Relaxed structures from a DFT study of the etch step HBr(g) → Br (on 1 W) + H (on 1 O) (HBr splitting its H-Br bond, starting over W and O) on bare monoclinic WO3(001)

They can include metastable forms and reference structures, such as a clean host or a free molecule. Learned potentials proposed many of the starting structures, and made any amorphous part.

A slab (BrHO96W32), relaxed in r2SCAN+rVV10 with the first 64 atoms held:
130
Lattice="10.4162 0 0 -0.0416 10.4161 0 0 0 30" pbc="T T F"
O 4.424 1.112 6
O 9.318 1.441 6.007
O 9.612 6.32 6
O 4.089 6.649 6.007
W 4.149 1.048 7.661
W 9.277 1.123 7.662
O 8.126 4.812 7.746
O 2.88 4.854 7.699
W 4.048 6.331 7.662
W 9.336 6.256 7.661
O 2.897 10.02 7.746
O 8.067 10.062 7.699
O 2.665 2.281 7.782
O 5.561 5.127 7.781
O 7.852 7.489 7.782
O 0.332 10.335 7.781
O 7.856 2.3 8.171
O 0.109 2.528 8.24
O 5.28 2.561 8.194
O 0.368 5.108 8.168
O 2.628 7.508 8.171
O 5.297 7.737 8.24
O 0.051 7.769 8.194
O 5.555 10.316 8.168
W 1.564 3.659 8.407
W 6.673 3.763 8.408
W 6.751 8.867 8.407
W 1.444 8.971 8.408
O 9.296 0.739 9.964
O 3.805 1.02 9.976
O 4.067 5.947 9.964
O 8.992 6.228 9.976
O 1.916 3.687 10.095
O 6.723 4.072 10.104
O 7.103 8.895 10.095
O 1.494 9.28 10.104
W 4.215 0.994 11.665
W 9.344 1.102 11.664
O 0.459 2.131 11.727
O 5.624 2.179 11.666
O 8.207 2.538 11.728
O 0.05 4.708 11.725
W 9.402 6.202 11.665
W 4.115 6.31 11.664
O 5.646 7.339 11.727
O 0.395 7.387 11.666
O 2.979 7.746 11.728
O 5.237 9.916 11.725
O 3.039 2.491 12.233
O 5.211 4.751 12.222
O 2.626 5.152 12.223
O 8.226 7.699 12.233
O -0.018 9.959 12.222
O 7.813 10.36 12.223
W 1.601 3.622 12.293
W 6.707 3.693 12.293
O 7.883 5.107 12.284
W 6.788 8.83 12.293
W 1.478 8.902 12.293
O 2.654 10.315 12.284
O 4.554 1.029 13.857
O 9.432 1.367 13.868
O 9.741 6.237 13.857
O 4.203 6.575 13.868
O 6.746 3.254 13.976
O 1.203 3.595 13.988
O 1.514 8.462 13.976
O 6.39 8.8 13.987
W 9.469 0.918 15.549
W 4.15 0.996 15.548
W 4.242 6.128 15.55
O 2.716 2.132 15.599
O 3.069 4.718 15.561
O 8.326 4.68 15.639
O 5.746 5.085 15.616
W 9.343 6.208 15.557
O 7.913 7.346 15.617
O 3.095 9.881 15.615
O 8.251 9.929 15.553
O 0.516 10.293 15.621
O 7.971 2.084 16.116
O 5.292 2.494 16.103
O 0.491 5.126 16.123
O 2.745 7.29 16.114
O 0.075 7.704 16.116
O 5.668 10.338 16.117
O 0.131 2.446 16.177
W 6.825 3.51 16.174
W 1.538 3.623 16.174
O 5.323 7.652 16.178
W 1.605 8.721 16.18
W 6.724 8.838 16.18
O 9.457 0.536 17.734
O 3.826 0.956 17.744
O 4.236 5.763 17.738
O 9.057 6.184 17.773
O 1.961 3.582 17.866
O 6.845 3.858 17.875
O 7.132 8.83 17.869
O 1.666 9.087 17.879
W 9.485 0.884 19.424
W 4.122 1.007 19.443
W 4.269 6.103 19.43
W 9.325 6.227 19.485
O 0.155 2.369 19.587
O 0.43 5.029 19.589
O 0.128 7.625 19.648
O 5.346 7.591 19.594
O 7.995 2.049 19.673
O 5.318 2.405 19.685
O 2.788 7.276 19.711
O 5.583 10.266 19.677
O 8.299 4.701 19.994
O 7.93 7.317 20.026
O 2.747 2.096 20.074
W 1.564 3.645 20.119
O 3.067 4.762 20.11
O 5.638 5.026 20.062
O 3.084 9.95 20.101
O 8.251 9.979 20.143
O 0.409 10.231 20.053
W 6.868 3.502 20.163
W 1.64 8.718 20.182
W 6.747 8.853 20.171
O 6.844 3.28 21.836
O 1.186 3.68 21.791
O 6.444 8.789 21.83
O 1.572 8.485 21.85
H 0.179 4.901 22.331
Br 9.716 6.073 22.466

A slab (BrHO96W32), relaxed in r2SCAN+rVV10 with the first 64 atoms held:
130
Lattice="10.4162 0 0 -0.0416 10.4161 0 0 0 30" pbc="T T F"
O 4.424 1.112 6
O 9.318 1.441 6.007
O 9.612 6.32 6
O 4.089 6.649 6.007
W 4.149 1.048 7.661
W 9.277 1.123 7.662
O 8.126 4.812 7.746
O 2.88 4.854 7.699
W 4.048 6.331 7.662
W 9.336 6.256 7.661
O 2.897 10.02 7.746
O 8.067 10.062 7.699
O 2.665 2.281 7.782
O 5.561 5.127 7.781
O 7.852 7.489 7.782
O 0.332 10.335 7.781
O 7.856 2.3 8.171
O 0.109 2.528 8.24
O 5.28 2.561 8.194
O 0.368 5.108 8.168
O 2.628 7.508 8.171
O 5.297 7.737 8.24
O 0.051 7.769 8.194
O 5.555 10.316 8.168
W 1.564 3.659 8.407
W 6.673 3.763 8.408
W 6.751 8.867 8.407
W 1.444 8.971 8.408
O 9.296 0.739 9.964
O 3.805 1.02 9.976
O 4.067 5.947 9.964
O 8.992 6.228 9.976
O 1.916 3.687 10.095
O 6.723 4.072 10.104
O 7.103 8.895 10.095
O 1.494 9.28 10.104
W 4.215 0.994 11.665
W 9.344 1.102 11.664
O 0.459 2.131 11.727
O 5.624 2.179 11.666
O 8.207 2.538 11.728
O 0.05 4.708 11.725
W 9.402 6.202 11.665
W 4.115 6.31 11.664
O 5.646 7.339 11.727
O 0.395 7.387 11.666
O 2.979 7.746 11.728
O 5.237 9.916 11.725
O 3.039 2.491 12.233
O 5.211 4.751 12.222
O 2.626 5.152 12.223
O 8.226 7.699 12.233
O -0.018 9.959 12.222
O 7.813 10.36 12.223
W 1.601 3.622 12.293
W 6.707 3.693 12.293
O 7.883 5.107 12.284
W 6.788 8.83 12.293
W 1.478 8.902 12.293
O 2.654 10.315 12.284
O 4.554 1.029 13.857
O 9.432 1.367 13.868
O 9.741 6.237 13.857
O 4.203 6.575 13.868
O 6.739 3.255 13.977
O 1.204 3.589 13.988
O 1.51 8.463 13.977
O 6.392 8.795 13.987
W 4.155 0.988 15.55
W 9.465 0.921 15.55
O 2.723 2.131 15.613
O 3.068 4.718 15.556
O 8.322 4.676 15.623
O 5.744 5.087 15.627
W 4.236 6.129 15.55
W 9.346 6.195 15.556
O 7.918 7.343 15.628
O 3.094 9.881 15.611
O 8.252 9.929 15.555
O 0.513 10.294 15.627
O 7.969 2.087 16.111
O 5.294 2.493 16.118
O 0.493 5.125 16.112
O 2.744 7.294 16.112
O 0.074 7.701 16.127
O 5.674 10.337 16.106
O 0.132 2.443 16.182
W 6.821 3.512 16.18
W 1.542 3.618 16.179
O 5.322 7.651 16.18
W 1.597 8.722 16.18
W 6.727 8.831 16.179
O 9.44 0.546 17.738
O 3.847 0.929 17.748
O 4.217 5.758 17.74
O 9.058 6.132 17.759
O 1.959 3.595 17.867
O 6.868 3.864 17.882
O 7.122 8.833 17.871
O 1.667 9.096 17.879
W 9.47 0.891 19.429
W 4.141 1 19.446
W 4.242 6.1 19.432
W 9.347 6.219 19.462
O 0.153 2.364 19.596
O 0.411 5.027 19.642
O 0.114 7.632 19.603
O 5.329 7.578 19.612
O 7.994 2.064 19.691
O 5.332 2.396 19.68
O 2.764 7.28 19.682
O 5.574 10.243 19.701
O 7.925 7.307 19.989
O 2.762 2.088 20.056
O 8.297 4.722 20.064
O 3.055 4.773 20.145
O 5.624 5.017 20.053
O 3.073 9.946 20.128
O 8.24 9.98 20.144
O 0.396 10.229 20.051
W 6.866 3.523 20.175
W 1.565 3.621 20.165
W 1.634 8.732 20.167
W 6.756 8.824 20.177
O 1.237 3.574 21.82
O 1.516 8.44 21.829
O 6.47 8.75 21.839
O 6.828 3.301 21.852
Br 9.729 6.318 22.542
H 8.811 5.238 22.704

A slab (BrHO96W32), relaxed in r2SCAN+rVV10 with the first 64 atoms held:
130
Lattice="10.4162 0 0 -0.0416 10.4161 0 0 0 30" pbc="T T F"
O 4.424 1.112 6
O 9.318 1.441 6.007
O 9.612 6.32 6
O 4.089 6.649 6.007
W 4.149 1.048 7.661
W 9.277 1.123 7.662
O 8.126 4.812 7.746
O 2.88 4.854 7.699
W 4.048 6.331 7.662
W 9.336 6.256 7.661
O 2.897 10.02 7.746
O 8.067 10.062 7.699
O 2.665 2.281 7.782
O 5.561 5.127 7.781
O 7.852 7.489 7.782
O 0.332 10.335 7.781
O 7.856 2.3 8.171
O 0.109 2.528 8.24
O 5.28 2.561 8.194
O 0.368 5.108 8.168
O 2.628 7.508 8.171
O 5.297 7.737 8.24
O 0.051 7.769 8.194
O 5.555 10.316 8.168
W 1.564 3.659 8.407
W 6.673 3.763 8.408
W 6.751 8.867 8.407
W 1.444 8.971 8.408
O 9.296 0.739 9.964
O 3.805 1.02 9.976
O 4.067 5.947 9.964
O 8.992 6.228 9.976
O 1.916 3.687 10.095
O 6.723 4.072 10.104
O 7.103 8.895 10.095
O 1.494 9.28 10.104
W 4.215 0.994 11.665
W 9.344 1.102 11.664
O 0.459 2.131 11.727
O 5.624 2.179 11.666
O 8.207 2.538 11.728
O 0.05 4.708 11.725
W 9.402 6.202 11.665
W 4.115 6.31 11.664
O 5.646 7.339 11.727
O 0.395 7.387 11.666
O 2.979 7.746 11.728
O 5.237 9.916 11.725
O 3.039 2.491 12.233
O 5.211 4.751 12.222
O 2.626 5.152 12.223
O 8.226 7.699 12.233
O -0.018 9.959 12.222
O 7.813 10.36 12.223
W 1.601 3.622 12.293
W 6.707 3.693 12.293
O 7.883 5.107 12.284
W 6.788 8.83 12.293
W 1.478 8.902 12.293
O 2.654 10.315 12.284
O 4.554 1.029 13.857
O 9.432 1.367 13.868
O 9.741 6.237 13.857
O 4.203 6.575 13.868
O 6.739 3.25 13.976
O 1.204 3.586 13.987
O 1.51 8.462 13.978
O 6.394 8.79 13.988
W 9.465 0.917 15.549
W 4.157 0.984 15.549
W 4.24 6.123 15.548
O 8.256 9.923 15.549
O 2.722 2.126 15.612
O 3.072 4.715 15.55
O 8.328 4.669 15.614
O 5.75 5.085 15.613
W 9.349 6.187 15.559
O 7.921 7.336 15.643
O 3.096 9.876 15.604
O 0.517 10.293 15.623
O 7.968 2.081 16.11
O 5.292 2.493 16.122
O 0.501 5.125 16.107
O 2.743 7.292 16.115
O 0.077 7.701 16.131
O 5.678 10.337 16.094
O 0.132 2.443 16.183
W 6.821 3.509 16.174
W 1.545 3.612 16.176
O 5.322 7.65 16.179
W 1.598 8.719 16.175
W 6.727 8.828 16.176
O 9.444 0.541 17.724
O 3.851 0.906 17.742
O 4.234 5.743 17.727
O 9.079 6.102 17.773
O 1.97 3.591 17.862
O 6.876 3.879 17.872
O 7.11 8.844 17.869
O 1.673 9.104 17.879
W 9.506 0.848 19.421
W 4.211 0.967 19.429
W 4.286 6.046 19.425
W 9.415 6.173 19.475
O 0.46 7.306 19.515
O 0.495 2.03 19.645
O 5.669 2.073 19.567
O 0.17 4.679 19.64
O 3.104 7.54 19.64
O 8.338 2.329 19.653
O 5.661 7.254 19.661
O 5.326 9.916 19.722
O 5.369 4.672 20.045
O 8.274 7.583 19.953
O 0.146 9.878 20.021
O 3.116 2.337 20.053
O 2.812 5.029 20.097
O 8.038 4.979 20.114
W 1.692 8.709 20.105
O 7.998 10.247 20.107
W 6.919 3.496 20.159
W 1.612 3.567 20.164
W 6.807 8.781 20.177
O 2.822 10.187 20.161
O 6.869 3.171 21.814
O 1.341 3.491 21.827
O 1.565 8.314 21.776
O 6.581 8.671 21.845
H 0.526 7.297 22.251
Br 9.85 6.278 22.412

A slab (BrHO96W32), relaxed in r2SCAN+rVV10 with the first 64 atoms held:
130
Lattice="10.4162 0 0 -0.0416 10.4161 0 0 0 30" pbc="T T F"
O 4.424 1.112 6
O 9.318 1.441 6.007
O 9.612 6.32 6
O 4.089 6.649 6.007
W 4.149 1.048 7.661
W 9.277 1.123 7.662
O 8.126 4.812 7.746
O 2.88 4.854 7.699
W 4.048 6.331 7.662
W 9.336 6.256 7.661
O 2.897 10.02 7.746
O 8.067 10.062 7.699
O 2.665 2.281 7.782
O 5.561 5.127 7.781
O 7.852 7.489 7.782
O 0.332 10.335 7.781
O 7.856 2.3 8.171
O 0.109 2.528 8.24
O 5.28 2.561 8.194
O 0.368 5.108 8.168
O 2.628 7.508 8.171
O 5.297 7.737 8.24
O 0.051 7.769 8.194
O 5.555 10.316 8.168
W 1.564 3.659 8.407
W 6.673 3.763 8.408
W 6.751 8.867 8.407
W 1.444 8.971 8.408
O 9.296 0.739 9.964
O 3.805 1.02 9.976
O 4.067 5.947 9.964
O 8.992 6.228 9.976
O 1.916 3.687 10.095
O 6.723 4.072 10.104
O 7.103 8.895 10.095
O 1.494 9.28 10.104
W 4.215 0.994 11.665
W 9.344 1.102 11.664
O 0.459 2.131 11.727
O 5.624 2.179 11.666
O 8.207 2.538 11.728
O 0.05 4.708 11.725
W 9.402 6.202 11.665
W 4.115 6.31 11.664
O 5.646 7.339 11.727
O 0.395 7.387 11.666
O 2.979 7.746 11.728
O 5.237 9.916 11.725
O 3.039 2.491 12.233
O 5.211 4.751 12.222
O 2.626 5.152 12.223
O 8.226 7.699 12.233
O -0.018 9.959 12.222
O 7.813 10.36 12.223
W 1.601 3.622 12.293
W 6.707 3.693 12.293
O 7.883 5.107 12.284
W 6.788 8.83 12.293
W 1.478 8.902 12.293
O 2.654 10.315 12.284
O 4.554 1.029 13.857
O 9.432 1.367 13.868
O 9.741 6.237 13.857
O 4.203 6.575 13.868
O 6.755 3.25 13.974
O 1.202 3.595 13.991
O 1.522 8.462 13.974
O 6.386 8.798 13.986
W 9.468 0.905 15.546
W 4.154 1.008 15.548
W 4.25 6.121 15.548
O 8.251 9.92 15.532
O 2.704 2.125 15.577
O 3.081 4.706 15.556
O 5.76 5.089 15.598
W 9.348 6.22 15.57
O 7.911 7.34 15.624
O 3.104 9.881 15.62
O 0.519 10.294 15.615
O 8.339 4.678 15.658
O 7.969 2.074 16.115
O 5.288 2.504 16.075
W 1.535 3.617 16.146
O 0.511 5.123 16.112
O 2.748 7.282 16.117
O 0.083 7.71 16.102
O 5.67 10.347 16.113
O 0.128 2.449 16.175
W 6.836 3.51 16.164
O 5.321 7.657 16.174
W 1.622 8.722 16.177
W 6.717 8.843 16.17
O 9.448 0.511 17.716
O 3.824 0.996 17.738
O 4.274 5.758 17.717
O 9.129 6.194 17.786
O 1.976 3.56 17.853
O 6.819 3.838 17.866
O 7.129 8.853 17.856
O 1.68 9.097 17.872
W 9.526 0.826 19.412
W 4.151 0.996 19.434
W 4.333 6.063 19.416
O 0.169 4.656 19.51
W 9.364 6.254 19.528
O 0.52 2.021 19.576
O 0.498 7.301 19.566
O 5.716 7.265 19.61
O 5.304 9.934 19.65
O 5.648 2.07 19.658
O 8.36 2.332 19.656
O 3.16 7.544 19.728
O 7.984 4.994 19.948
W 1.58 3.621 19.964
O 2.783 5.035 19.965
O 8.285 7.656 19.97
O 0.141 9.883 20.045
O 3.086 2.382 20.071
W 6.931 3.477 20.146
O 5.351 4.687 20.079
O 2.816 10.219 20.127
O 7.978 10.279 20.096
W 1.7 8.672 20.173
W 6.758 8.847 20.154
O 1.209 3.656 21.731
O 6.96 3.248 21.817
O 1.644 8.408 21.834
O 6.5 8.734 21.816
H 0.566 4.376 22.09
Br 9.78 5.978 22.193

A slab (BrHO96W32), relaxed in r2SCAN+rVV10 with the first 64 atoms held:
130
Lattice="10.4162 0 0 -0.0416 10.4161 0 0 0 30" pbc="T T F"
O 4.424 1.112 6
O 9.318 1.441 6.007
O 9.612 6.32 6
O 4.089 6.649 6.007
W 4.149 1.048 7.661
W 9.277 1.123 7.662
O 8.126 4.812 7.746
O 2.88 4.854 7.699
W 4.048 6.331 7.662
W 9.336 6.256 7.661
O 2.897 10.02 7.746
O 8.067 10.062 7.699
O 2.665 2.281 7.782
O 5.561 5.127 7.781
O 7.852 7.489 7.782
O 0.332 10.335 7.781
O 7.856 2.3 8.171
O 0.109 2.528 8.24
O 5.28 2.561 8.194
O 0.368 5.108 8.168
O 2.628 7.508 8.171
O 5.297 7.737 8.24
O 0.051 7.769 8.194
O 5.555 10.316 8.168
W 1.564 3.659 8.407
W 6.673 3.763 8.408
W 6.751 8.867 8.407
W 1.444 8.971 8.408
O 9.296 0.739 9.964
O 3.805 1.02 9.976
O 4.067 5.947 9.964
O 8.992 6.228 9.976
O 1.916 3.687 10.095
O 6.723 4.072 10.104
O 7.103 8.895 10.095
O 1.494 9.28 10.104
W 4.215 0.994 11.665
W 9.344 1.102 11.664
O 0.459 2.131 11.727
O 5.624 2.179 11.666
O 8.207 2.538 11.728
O 0.05 4.708 11.725
W 9.402 6.202 11.665
W 4.115 6.31 11.664
O 5.646 7.339 11.727
O 0.395 7.387 11.666
O 2.979 7.746 11.728
O 5.237 9.916 11.725
O 3.039 2.491 12.233
O 5.211 4.751 12.222
O 2.626 5.152 12.223
O 8.226 7.699 12.233
O -0.018 9.959 12.222
O 7.813 10.36 12.223
W 1.601 3.622 12.293
W 6.707 3.693 12.293
O 7.883 5.107 12.284
W 6.788 8.83 12.293
W 1.478 8.902 12.293
O 2.654 10.315 12.284
O 4.554 1.029 13.857
O 9.432 1.367 13.868
O 9.741 6.237 13.857
O 4.203 6.575 13.868
O 6.744 3.244 13.973
O 1.204 3.589 13.986
O 1.516 8.459 13.98
O 6.394 8.792 13.987
W 9.477 0.916 15.549
W 4.153 0.986 15.547
O 3.083 4.713 15.548
W 4.258 6.118 15.546
O 2.715 2.121 15.6
O 8.335 4.664 15.627
O 5.764 5.084 15.595
W 9.347 6.185 15.568
O 7.922 7.334 15.648
O 3.103 9.868 15.598
O 8.265 9.921 15.551
O 0.529 10.295 15.611
O 7.966 2.071 16.107
O 5.284 2.495 16.109
O 0.511 5.132 16.102
O 2.744 7.287 16.12
O 0.083 7.711 16.117
O 5.678 10.343 16.088
O 0.132 2.45 16.177
W 6.824 3.496 16.168
W 1.549 3.619 16.168
O 5.322 7.654 16.169
W 1.607 8.711 16.153
W 6.729 8.836 16.171
O 9.468 0.551 17.715
O 3.834 0.908 17.738
O 4.283 5.738 17.716
O 1.989 3.594 17.849
O 9.119 6.126 17.787
O 6.856 3.85 17.866
O 7.096 8.862 17.865
O 1.674 9.105 17.873
W 9.542 0.844 19.415
W 4.151 0.948 19.435
W 4.334 6.024 19.419
W 9.336 6.141 19.531
O 0.493 7.318 19.491
O 0.52 2.042 19.635
O 5.677 2.033 19.611
O 0.179 4.688 19.601
O 3.153 7.58 19.588
O 8.374 2.352 19.67
O 5.685 7.247 19.688
O 5.312 9.917 19.725
O 8.284 7.636 19.903
O 3.142 2.377 20.035
O 5.367 4.643 20.038
O 7.976 4.981 20.025
W 1.683 8.634 19.969
O 0.153 9.88 19.994
W 1.609 3.606 20.139
O 2.816 5.08 20.07
O 2.783 10.198 20.115
O 7.996 10.287 20.084
W 6.899 3.409 20.153
W 6.808 8.818 20.17
O 1.558 8.269 21.728
O 6.887 3.169 21.822
O 1.351 3.532 21.801
O 6.613 8.707 21.841
H 0.856 7.588 22.074
Br 9.824 6.26 22.203

A slab (BrHO96W32), relaxed in r2SCAN+rVV10 with the first 64 atoms held:
130
Lattice="10.4162 0 0 -0.0416 10.4161 0 0 0 30" pbc="T T F"
O 4.424 1.112 6
O 9.318 1.441 6.007
O 9.612 6.32 6
O 4.089 6.649 6.007
W 4.149 1.048 7.661
W 9.277 1.123 7.662
O 8.126 4.812 7.746
O 2.88 4.854 7.699
W 4.048 6.331 7.662
W 9.336 6.256 7.661
O 2.897 10.02 7.746
O 8.067 10.062 7.699
O 2.665 2.281 7.782
O 5.561 5.127 7.781
O 7.852 7.489 7.782
O 0.332 10.335 7.781
O 7.856 2.3 8.171
O 0.109 2.528 8.24
O 5.28 2.561 8.194
O 0.368 5.108 8.168
O 2.628 7.508 8.171
O 5.297 7.737 8.24
O 0.051 7.769 8.194
O 5.555 10.316 8.168
W 1.564 3.659 8.407
W 6.673 3.763 8.408
W 6.751 8.867 8.407
W 1.444 8.971 8.408
O 9.296 0.739 9.964
O 3.805 1.02 9.976
O 4.067 5.947 9.964
O 8.992 6.228 9.976
O 1.916 3.687 10.095
O 6.723 4.072 10.104
O 7.103 8.895 10.095
O 1.494 9.28 10.104
W 4.215 0.994 11.665
W 9.344 1.102 11.664
O 0.459 2.131 11.727
O 5.624 2.179 11.666
O 8.207 2.538 11.728
O 0.05 4.708 11.725
W 9.402 6.202 11.665
W 4.115 6.31 11.664
O 5.646 7.339 11.727
O 0.395 7.387 11.666
O 2.979 7.746 11.728
O 5.237 9.916 11.725
O 3.039 2.491 12.233
O 5.211 4.751 12.222
O 2.626 5.152 12.223
O 8.226 7.699 12.233
O -0.018 9.959 12.222
O 7.813 10.36 12.223
W 1.601 3.622 12.293
W 6.707 3.693 12.293
O 7.883 5.107 12.284
W 6.788 8.83 12.293
W 1.478 8.902 12.293
O 2.654 10.315 12.284
O 4.554 1.029 13.857
O 9.432 1.367 13.868
O 9.741 6.237 13.857
O 4.203 6.575 13.868
O 6.743 3.242 13.973
O 1.203 3.587 13.986
O 1.516 8.461 13.981
O 6.394 8.788 13.987
W 9.473 0.912 15.548
W 4.157 0.986 15.548
O 3.08 4.712 15.546
W 4.255 6.114 15.545
O 8.262 9.917 15.547
O 2.717 2.121 15.601
O 8.336 4.661 15.614
O 5.763 5.083 15.591
W 9.349 6.181 15.568
O 3.103 9.87 15.601
O 0.527 10.293 15.612
O 7.924 7.332 15.653
O 7.966 2.071 16.11
O 5.287 2.496 16.113
O 0.511 5.128 16.103
O 2.744 7.288 16.12
O 0.084 7.71 16.121
O 5.68 10.341 16.082
O 0.131 2.445 16.179
W 6.827 3.499 16.164
W 1.547 3.612 16.169
O 5.321 7.65 16.171
W 1.607 8.712 16.155
W 6.727 8.831 16.172
O 9.458 0.535 17.711
O 3.851 0.909 17.737
O 4.271 5.729 17.714
O 9.118 6.113 17.779
O 1.988 3.582 17.85
O 6.869 3.874 17.858
O 7.086 8.863 17.867
O 1.678 9.111 17.875
W 9.522 0.833 19.411
W 4.209 0.983 19.426
W 4.313 6.014 19.417
O 5.689 2.058 19.548
W 9.405 6.183 19.512
O 0.491 7.317 19.465
O 0.513 2.017 19.643
O 8.366 2.339 19.636
O 0.178 4.669 19.597
O 3.129 7.562 19.576
O 5.661 7.246 19.692
O 5.307 9.919 19.755
O 8.27 7.619 19.895
O 5.369 4.642 20.028
W 1.714 8.69 19.977
O 0.145 9.861 19.985
O 3.135 2.351 20.052
W 6.943 3.472 20.14
W 1.597 3.58 20.144
O 8.011 4.985 20.051
O 2.813 5.054 20.073
O 2.797 10.19 20.128
O 7.992 10.269 20.091
W 6.801 8.794 20.179
O 1.558 8.271 21.717
O 6.899 3.165 21.798
O 1.335 3.517 21.806
O 6.62 8.676 21.85
H 0.854 7.579 22.058
Br 9.84 6.271 22.206
